Q: What does r2SCAN+SOC give for monoclinic La5ScO9 (Cm, No. 8) (remark: doubtful: it includes the strain energy of another functional's geometry)?
A: The enthalpy of mixing ΔH_mix from the C2/m end members Sc2O3 and La2O3 is 38.15 meV/atom.

Q: What does r2SCAN+SOC give for monoclinic LaSc5O9 (Cm, No. 8) (remark: doubtful: it includes the strain energy of another functional's geometry)?
A: The enthalpy of mixing ΔH_mix from the C2/m end members Sc2O3 and La2O3 is 53.71 meV/atom.